Simulation summary

We ran revPBE on Ni substituting for Cu (next to 8 Al and 6 Cu) in RuIrCu6Al8 (Cmmm) (8.33% Ni) and found that its density of states within about 0.4 eV of the Fermi level is 0.244 states/eV per atom.